DFT results

rev-vdW-DF2 predicts that the band of the bend of OH bonded to Si (mixed with the Si-O stretch of OH bonded to Si; motion of the slab's own bonds; the 2nd highest in wavenumber of 3 such; one mode per cell) at the reacting site before the step Hf-O-H* + HfCl4 → Hf-O-HfCl3* + HCl (earlier: HfCl4 binds at O-H and loses Cl as HCl, then H2O replaces the grafted group's Cl with OH, releasing HCl (three times)) on α-cristobalite SiO₂(101) surface with 4.9 single silanol groups per nm² (computational cell 1.6 nm² in area) (remark: such values missed their lab check in r2SCAN+rVV10) has a harmonic wavenumber of 977 cm-1.